Relaxed structures from a DFT study of interstitial C at the 30° Shockley partial in C (Fd-3m)

They can include metastable forms and reference structures, such as a clean host or a free molecule. Learned potentials proposed many of the starting structures, and made any amorphous part.

The defect in the dipole's cell (C577), relaxed in r2SCAN:
577
Lattice="13.4648 -12.3769 0.6472 12.7765 12.3769 -0.4994 0 0 10.0687" pbc="T T T"
C 7.857 5.92 -0.178
C 10.811 3.851 -0.056
C 16.61 4.389 -0.064
C 12.256 5.908 -0.055
C 16.605 5.918 -0.08
C 9.33 6.428 -0.112
C 18.05 6.438 -0.122
C 9.346 7.976 -0.097
C 9.4 1.783 -0.023
C 13.765 1.801 0.019
C 10.845 2.31 -0.015
C 15.197 2.324 0.001
C 15.172 3.863 -0.036
C 12.264 4.367 -0.043
C 13.711 6.422 -0.049
C 13.722 7.961 -0.038
C 10.823 8.484 -0.05
C 15.172 8.471 -0.045
C 10.868 10.027 -0.004
C 15.199 10.01 -0.012
C 12.34 10.544 0.022
C 8.116 -0.292 0.134
C 12.39 -0.262 0.09
C 16.692 -0.239 0.112
C 9.506 0.237 0.078
C 13.818 0.257 0.074
C 18.076 0.301 0.096
C 8.142 -1.854 0.207
C 16.821 -1.788 0.187
C 18.378 -4.358 0.31
C 6.736 -3.941 0.314
C 6.736 -2.455 0.303
C 5.279 -4.426 0.376
C 19.852 -3.826 0.379
C 19.844 -2.248 0.364
C 3.856 -1.859 0.465
C 21.374 -1.77 0.582
C 3.891 -0.28 0.556
C 2.512 0.251 0.616
C 25.89 -0.265 0.749
C 2.634 1.817 0.737
C 21.498 -0.218 0.822
C 24.471 0.263 0.777
C 4.133 2.319 0.801
C 4.162 3.865 0.862
C 21.661 2.385 0.99
C 21.678 3.911 1.009
C 5.644 4.361 0.977
C 7.121 6.447 1.043
C 20.211 1.926 1.135
C 8.606 3.844 1.138
C 18.769 4.443 1.138
C 18.772 5.949 1.124
C 6.028 -0.436 1.2
C 7.183 1.746 1.154
C 8.637 2.295 1.187
C 17.346 2.358 1.233
C 12.998 3.854 1.228
C 17.334 3.894 1.192
C 10.069 4.364 1.178
C 14.443 4.373 1.221
C 10.063 5.91 1.165
C 14.435 5.909 1.207
C 11.528 6.423 1.196
C 15.882 6.426 1.19
C 11.543 7.966 1.21
C 15.89 7.956 1.195
C 13.006 8.478 1.229
C 18.858 -0.203 1.341
C 11.652 0.251 1.339
C 15.964 0.268 1.338
C 11.588 1.795 1.271
C 15.924 1.818 1.271
C 13.029 2.314 1.265
C 13.044 10.021 1.267
C 14.5 10.537 1.272
C 11.753 -10.545 1.371
C 13.21 -10.029 1.377
C 13.24 -8.486 1.424
C 14.703 -7.974 1.443
C 13.23 -3.861 1.444
C 13.193 -2.32 1.414
C 10.286 -1.816 1.42
C 14.631 -1.801 1.41
C 10.224 -0.272 1.363
C 14.551 -0.256 1.354
C 7.347 0.203 1.351
C 20.192 0.441 1.439
C 10.348 -7.962 1.468
C 10.352 -6.429 1.48
C 14.712 -6.43 1.465
C 11.799 -5.915 1.46
C 16.176 -5.918 1.497
C 11.786 -4.378 1.453
C 16.164 -4.371 1.489
C 8.885 -3.883 1.498
C 17.627 -3.848 1.53
C 8.86 -2.345 1.466
C 17.589 -2.3 1.488
C 19.047 -1.748 1.521
C 19.118 -6.449 1.619
C 7.452 -5.931 1.566
C 7.45 -4.414 1.559
C 6.011 -1.908 1.55
C 20.595 -4.362 1.684
C 4.557 -3.913 1.659
C 4.575 -2.391 1.671
C 22.081 -3.87 1.789
C 22.113 -2.323 1.84
C 4.742 0.215 1.79
C 23.62 -1.822 1.902
C 1.794 -0.271 1.854
C 0.378 0.258 1.885
C 23.745 -0.258 2.011
C 22.357 0.275 2.063
C 4.868 1.767 2.056
C 22.389 1.852 2.183
C 6.386 2.249 2.302
C 6.385 3.826 2.285
C 20.956 4.425 2.296
C 7.857 5.92 2.339
C 19.497 2.456 2.384
C 19.495 3.946 2.37
C 7.858 4.356 2.356
C 16.606 5.921 2.44
C 9.329 6.429 2.402
C 18.052 6.443 2.4
C 9.344 7.98 2.416
C 9.391 1.782 2.498
C 13.767 1.802 2.539
C 18.085 1.855 2.481
C 10.841 2.307 2.504
C 15.199 2.325 2.521
C 10.809 3.85 2.461
C 15.173 3.864 2.484
C 12.264 4.367 2.475
C 16.612 4.39 2.455
C 12.256 5.908 2.462
C 13.711 6.422 2.468
C 13.725 7.962 2.478
C 10.821 8.484 2.466
C 15.178 8.474 2.471
C 10.863 10.027 2.509
C 15.213 10.015 2.502
C 12.337 10.543 2.538
C 13.919 -10.551 2.621
C 15.391 -10.035 2.649
C 12.394 -0.262 2.61
C 16.714 -0.241 2.61
C 9.466 0.239 2.609
C 13.82 0.257 2.595
C 18.111 0.291 2.559
C 11.05 -10.018 2.659
C 11.07 -8.478 2.703
C 15.426 -8.491 2.702
C 12.521 -7.968 2.695
C 12.527 -6.428 2.713
C 13.981 -5.915 2.718
C 9.616 -4.388 2.744
C 13.968 -4.374 2.712
C 11.054 -3.867 2.712
C 15.422 -3.858 2.726
C 11.022 -2.327 2.681
C 15.382 -2.316 2.691
C 8.119 -1.835 2.729
C 12.455 -1.806 2.66
C 16.828 -1.788 2.701
C 8.024 -0.301 2.662
C 16.9 -7.987 2.753
C 8.182 -6.436 2.798
C 16.911 -6.435 2.774
C 9.627 -5.92 2.753
C 18.383 -5.922 2.841
C 18.38 -4.359 2.826
C 6.716 -3.897 2.837
C 6.702 -2.353 2.825
C 5.275 -4.414 2.898
C 19.858 -3.831 2.893
C 19.86 -2.262 2.874
C 3.891 -1.858 2.979
C 21.404 -1.783 3.09
C 3.998 -0.3 3.059
C 2.562 0.247 3.114
C 20.272 0.429 3.177
C 2.646 1.812 3.247
C 25.886 -0.265 3.268
C 21.596 -0.227 3.278
C 24.469 0.263 3.295
C 4.138 2.311 3.313
C 4.166 3.863 3.376
C 20.257 1.9 3.549
C 21.681 2.393 3.485
C 21.687 3.913 3.52
C 5.646 4.36 3.492
C 18.779 5.936 3.64
C 7.122 6.448 3.56
C 7.161 1.739 3.682
C 8.63 2.29 3.707
C 17.368 2.345 3.742
C 8.602 3.841 3.657
C 12.999 3.855 3.746
C 17.345 3.883 3.706
C 10.068 4.362 3.695
C 14.443 4.372 3.738
C 18.783 4.417 3.65
C 10.063 5.909 3.68
C 14.435 5.909 3.725
C 11.528 6.421 3.712
C 15.881 6.425 3.708
C 11.545 7.964 3.724
C 15.888 7.955 3.714
C 13.008 8.477 3.743
C 18.967 -0.204 3.778
C 11.654 0.251 3.848
C 15.992 0.266 3.848
C 11.589 1.795 3.787
C 15.939 1.813 3.785
C 13.029 2.314 3.782
C 13.05 10.02 3.778
C 14.506 10.537 3.783
C 11.755 -10.544 3.889
C 13.211 -10.027 3.895
C 13.241 -8.485 3.942
C 13.195 -2.319 3.931
C 10.287 -1.817 3.932
C 14.636 -1.801 3.926
C 10.23 -0.271 3.872
C 14.565 -0.257 3.869
C 7.271 0.202 3.937
C 10.353 -7.959 3.983
C 14.703 -7.973 3.961
C 10.354 -6.428 3.997
C 14.713 -6.429 3.982
C 11.8 -5.914 3.978
C 16.178 -5.916 4.014
C 11.787 -4.377 3.971
C 16.169 -4.368 4.006
C 8.886 -3.884 4.009
C 13.232 -3.86 3.962
C 17.635 -3.844 4.046
C 8.862 -2.346 3.978
C 17.605 -2.293 4
C 19.08 -1.742 4.023
C 19.119 -6.449 4.136
C 7.455 -5.937 4.074
C 7.45 -4.417 4.066
C 20.597 -4.363 4.201
C 4.553 -3.916 4.182
C 4.565 -2.398 4.208
C 5.986 -1.905 4.161
C 22.084 -3.873 4.305
C 22.121 -2.329 4.356
C 23.621 -1.824 4.42
C 1.811 -0.271 4.356
C 4.664 0.221 4.374
C 0.399 0.258 4.384
C 5.973 -0.433 4.524
C 23.731 -0.257 4.528
C 22.303 0.284 4.562
C 4.847 1.777 4.585
C 22.371 1.847 4.696
C 6.379 2.261 4.823
C 6.382 3.83 4.804
C 20.962 4.411 4.811
C 19.537 2.354 4.889
C 19.519 3.895 4.877
C 7.857 4.358 4.874
C 7.857 5.921 4.856
C 9.332 6.427 4.918
C 18.053 6.433 4.913
C 9.349 7.973 4.93
C 9.4 1.783 5.012
C 18.115 1.833 4.988
C 10.844 2.31 5.02
C 15.204 2.322 5.033
C 10.811 3.852 4.978
C 15.176 3.861 4.998
C 12.264 4.368 4.992
C 16.616 4.384 4.968
C 12.256 5.908 4.979
C 16.608 5.915 4.954
C 13.71 6.422 4.985
C 13.722 7.961 4.996
C 10.828 8.48 4.979
C 15.172 8.472 4.989
C 10.879 10.02 5.019
C 15.199 10.011 5.022
C 12.35 10.542 5.048
C 13.927 -10.55 5.133
C 12.392 -0.263 5.125
C 16.76 -0.243 5.105
C 9.505 0.237 5.113
C 13.824 0.256 5.108
C 18.202 0.299 5.052
C 13.769 1.8 5.053
C 11.046 -10.022 5.177
C 15.395 -10.035 5.163
C 11.069 -8.481 5.221
C 15.428 -8.491 5.217
C 12.521 -7.969 5.212
C 12.528 -6.428 5.23
C 13.983 -5.914 5.236
C 13.97 -4.373 5.229
C 11.053 -3.867 5.229
C 15.426 -3.856 5.242
C 11.02 -2.326 5.198
C 15.389 -2.313 5.205
C 8.142 -1.855 5.242
C 12.454 -1.806 5.177
C 16.842 -1.785 5.211
C 8.116 -0.292 5.169
C 16.902 -7.987 5.269
C 8.181 -6.439 5.315
C 16.913 -6.434 5.29
C 9.626 -5.921 5.271
C 9.614 -4.388 5.261
C 18.383 -4.357 5.344
C 6.736 -3.942 5.349
C 6.736 -2.455 5.339
C 18.384 -5.921 5.358
C 5.28 -4.428 5.412
C 19.859 -3.826 5.411
C 19.864 -2.252 5.392
C 3.856 -1.858 5.5
C 21.406 -1.787 5.603
C 3.891 -0.28 5.59
C 2.513 0.252 5.65
C 25.917 -0.265 5.766
C 21.592 -0.244 5.778
C 24.517 0.262 5.786
C 2.634 1.817 5.771
C 4.133 2.319 5.836
C 4.163 3.866 5.896
C 21.679 2.378 6.019
C 21.686 3.904 6.043
C 5.645 4.362 6.011
C 20.249 1.895 6.147
C 18.781 5.929 6.148
C 7.122 6.45 6.079
C 6.028 -0.436 6.235
C 7.183 1.746 6.189
C 8.637 2.296 6.222
C 8.606 3.844 6.173
C 17.347 3.878 6.215
C 10.069 4.365 6.213
C 18.785 4.408 6.156
C 10.064 5.911 6.199
C 14.436 5.909 6.241
C 11.528 6.423 6.231
C 15.883 6.424 6.223
C 11.544 7.966 6.244
C 15.89 7.956 6.229
C 18.906 -0.212 6.342
C 20.297 0.388 6.348
C 11.589 1.794 6.304
C 15.942 1.811 6.293
C 13.031 2.313 6.298
C 17.369 2.342 6.25
C 12.999 3.854 6.262
C 14.445 4.371 6.254
C 13.007 8.478 6.263
C 13.047 10.022 6.301
C 14.502 10.537 6.307
C 11.766 -10.545 6.401
C 13.216 -10.026 6.41
C 13.197 -2.319 6.446
C 14.639 -1.8 6.439
C 10.224 -0.273 6.397
C 14.57 -0.257 6.374
C 7.347 0.203 6.386
C 11.653 0.251 6.372
C 15.999 0.268 6.35
C 13.243 -8.484 6.459
C 10.352 -7.963 6.503
C 14.705 -7.973 6.478
C 10.353 -6.43 6.515
C 14.714 -6.429 6.499
C 11.8 -5.915 6.495
C 16.178 -5.916 6.531
C 11.787 -4.377 6.487
C 16.168 -4.369 6.523
C 8.885 -3.885 6.532
C 13.233 -3.86 6.478
C 8.86 -2.347 6.5
C 17.601 -2.297 6.519
C 10.286 -1.817 6.455
C 19.064 -1.746 6.547
C 7.455 -5.939 6.598
C 7.45 -4.419 6.593
C 17.633 -3.845 6.564
C 6.01 -1.909 6.585
C 19.119 -6.447 6.654
C 20.599 -4.357 6.72
C 4.558 -3.915 6.692
C 4.575 -2.392 6.705
C 22.093 -3.882 6.817
C 4.741 0.215 6.825
C 22.145 -2.353 6.861
C 23.653 -1.834 6.924
C 1.796 -0.27 6.889
C 0.384 0.259 6.919
C 23.832 -0.267 7.005
C 22.488 0.249 7.019
C 4.867 1.767 7.091
C 22.402 1.831 7.212
C 6.386 2.249 7.337
C 6.385 3.826 7.32
C 20.955 4.414 7.33
C 19.492 2.429 7.427
C 19.499 3.926 7.4
C 7.858 4.357 7.391
C 7.857 5.922 7.374
C 9.331 6.429 7.439
C 18.054 6.434 7.427
C 9.392 1.782 7.532
C 18.082 1.85 7.512
C 10.842 2.307 7.538
C 15.205 2.321 7.548
C 10.809 3.851 7.496
C 15.177 3.861 7.513
C 12.264 4.367 7.509
C 16.617 4.384 7.483
C 12.256 5.908 7.497
C 16.609 5.916 7.469
C 13.712 6.422 7.502
C 9.347 7.978 7.454
C 13.724 7.963 7.513
C 10.824 8.483 7.503
C 15.178 8.474 7.505
C 10.871 10.026 7.546
C 15.212 10.016 7.538
C 12.399 -0.262 7.639
C 16.718 -0.241 7.631
C 9.466 0.239 7.643
C 13.829 0.256 7.621
C 18.112 0.299 7.591
C 13.771 1.8 7.568
C 12.34 10.543 7.576
C 13.922 -10.55 7.656
C 11.055 -10.018 7.697
C 15.392 -10.034 7.684
C 11.071 -8.48 7.739
C 15.426 -8.491 7.737
C 12.522 -7.968 7.73
C 12.527 -6.428 7.748
C 13.969 -4.373 7.746
C 11.055 -3.868 7.746
C 11.023 -2.327 7.714
C 15.385 -2.315 7.723
C 12.457 -1.807 7.692
C 16.832 -1.786 7.731
C 8.024 -0.301 7.697
C 20.573 0.113 7.725
C 16.901 -7.986 7.788
C 8.181 -6.443 7.832
C 16.912 -6.433 7.809
C 9.626 -5.923 7.787
C 13.982 -5.915 7.753
C 9.616 -4.39 7.778
C 15.423 -3.857 7.76
C 8.119 -1.836 7.763
C 18.383 -5.92 7.876
C 5.277 -4.419 7.928
C 18.381 -4.354 7.863
C 6.716 -3.9 7.869
C 19.859 -3.82 7.935
C 6.702 -2.354 7.859
C 19.864 -2.233 7.919
C 3.89 -1.858 8.014
C 21.479 -1.832 8.117
C 3.996 -0.3 8.095
C 21.801 -0.32 8.193
C 2.559 0.247 8.151
C 25.891 -0.264 8.311
C 24.48 0.263 8.333
C 2.645 1.812 8.283
C 4.137 2.311 8.348
C 4.166 3.863 8.411
C 21.65 2.374 8.546
C 5.645 4.36 8.527
C 21.675 3.903 8.558
C 7.121 6.449 8.596
C 7.161 1.739 8.716
C 20.162 1.988 8.727
C 8.63 2.29 8.741
C 8.602 3.841 8.691
C 17.339 3.884 8.739
C 10.068 4.363 8.73
C 18.775 4.422 8.686
C 10.063 5.91 8.717
C 18.776 5.936 8.669
C 11.528 6.422 8.748
C 15.882 6.423 8.74
C 15.888 7.954 8.747
C 19.949 0.573 8.816
C 11.59 1.795 8.819
C 15.931 1.814 8.818
C 13.031 2.313 8.814
C 17.355 2.349 8.78
C 12.999 3.854 8.778
C 14.444 4.371 8.77
C 14.436 5.908 8.758
C 11.543 7.965 8.762
C 13.007 8.478 8.78
C 13.047 10.021 8.818
C 14.504 10.537 8.821
C 11.756 -10.546 8.927
C 13.211 -10.027 8.932
C 10.231 -0.271 8.904
C 14.56 -0.256 8.899
C 11.656 0.251 8.88
C 15.98 0.269 8.882
C 13.241 -8.485 8.977
C 10.347 -7.966 9.02
C 14.703 -7.973 8.996
C 10.351 -6.431 9.032
C 14.712 -6.429 9.016
C 11.799 -5.916 9.012
C 16.176 -5.917 9.049
C 11.786 -4.378 9.004
C 16.165 -4.369 9.041
C 8.886 -3.884 9.043
C 13.231 -3.861 8.995
C 8.862 -2.347 9.011
C 13.195 -2.32 8.964
C 17.593 -2.296 9.041
C 10.287 -1.817 8.966
C 14.634 -1.801 8.959
C 18.771 -0.185 8.967
C 7.271 0.202 8.97
C 7.453 -5.937 9.107
C 7.45 -4.418 9.099
C 17.629 -3.844 9.082
C 19.056 -1.73 9.088
C 19.119 -6.449 9.17
C 20.596 -4.359 9.24
C 4.553 -3.918 9.214
C 4.565 -2.399 9.241
C 5.985 -1.906 9.195
C 22.084 -3.876 9.352
C 22.13 -2.335 9.407
C 1.805 -0.272 9.397
C 4.663 0.22 9.409
C 0.388 0.257 9.429
C 23.62 -1.824 9.465
C 5.973 -0.433 9.558
C 23.715 -0.256 9.582
C 22.278 0.287 9.607
C 4.846 1.777 9.62
C 22.357 1.842 9.739
C 6.382 3.829 9.838
C 6.379 2.261 9.857
C 19.488 3.946 9.946
C 7.857 4.357 9.908
C 20.95 4.422 9.853
C 19.477 2.448 9.988
C 18.066 1.859 10.056
C 13.923 -10.551 10.17
C 11.038 -10.024 10.213
C 15.393 -10.036 10.199
C 12.519 -7.97 10.247
C 11.02 -2.326 10.232
C 15.379 -2.317 10.242
C 12.453 -1.806 10.211
C 11.064 -8.483 10.256
C 15.427 -8.492 10.252
C 16.901 -7.988 10.304
C 12.525 -6.43 10.265
C 16.911 -6.435 10.325
C 9.624 -5.919 10.305
C 13.98 -5.916 10.27
C 9.613 -4.387 10.295
C 13.967 -4.375 10.264
C 11.053 -3.866 10.263
C 15.42 -3.858 10.278
C 8.178 -6.433 10.35
C 18.382 -5.922 10.393
